{"formula": "amorphous HfO2 with 6.7 × 10¹⁴ F atoms/cm²", "case": "reaction HfCl4 → HfCl4* (between the inhibitors) at a full inhibitor layer of aniline (bound by aniline → aniline*; 3.3 per nm²), less one molecule per cell,, A = 1.19 nm², P = 10 Pa", "xc": "transition-state theory on rev-vdW-DF2//r2SCAN+rVV10", "remark": "not checked against measurements; a lower path may exist; from a constrained structure, not a true saddle; one patch of a glass that a learned potential made; the product can fall back, so it assumes a further step that takes 1 s; the slab has a lower form; the top may be a constrained point on the way into the layer; with estimated vibrations", "log10(r_net / s⁻¹) per site at 150 °C, competing reactions neglected": 3.0, "log10(r_net / s⁻¹) per site at 250 °C, competing reactions neglected": -0.1, "log10(r_net / s⁻¹) per site at 350 °C, competing reactions neglected": -2.3}
{"formula": "clean (100)-oriented TiN surface", "case": "RuO4 adsorbed on a full inhibitor layer of methanethiol (bound by MeSH → CH3S* + ½ H2; 6.2 per nm²), A = 1.78 nm², P = 10 Pa", "xc": "transition-state theory on r2SCAN+rVV10", "remark": "not checked against measurements; with estimated vibrations", "lg θ_eq for molecular adsorption at 250 °C, with no reactions considered": 0.0}
{"formula": "clean (110) surface of tungsten", "case": "reaction [C4H9S]* + Hf(OiPr)4 → OiPr* + [C4H9S]Hf(OiPr)3 (Hf(OiPr)4 = tetraisopropoxohafnium) at a full inhibitor layer of butanethiol (bound by BuSH → C4H9S* + ½ H2; 6.1 per nm²), A = 1.48 nm², P = 10 Pa", "xc": "transition-state theory on rev-vdW-DF2//r2SCAN+rVV10", "remark": "not checked against measurements; a surface atom is drawn up, over an unknown barrier; an inhibitor lifts off the surface, over an unknown barrier; from a constrained structure, not a true saddle; the final products' energy is unknown; with estimated vibrations", "log10(r_net / s⁻¹) per site at 150 °C, competing reactions neglected": -116.4, "log10(r_net / s⁻¹) per site at 250 °C, competing reactions neglected": -95.3, "log10(r_net / s⁻¹) per site at 350 °C, competing reactions neglected": -80.9}
{"formula": "clean (111) surface of copper", "case": "reaction Ru(EtCp)2 → C14H17Ru* + H* (by C-H scission; Ru(EtCp)2 = bis(ethylcyclopentadienyl)ruthenium) at a full inhibitor layer of thiophene (bound by thiophene → C4H3S* + ½ H2; 4.7 per nm²), less one molecule per cell,, lateral cell area: 1.48 nm²", "xc": "r2SCAN+rVV10", "reacting C···H separation at the transition state [angstrom]": 1.72, "reacting H···Cu separation at the transition state [angstrom]": 1.59, "reacting C···Cu separation at the transition state [angstrom]": 2.22}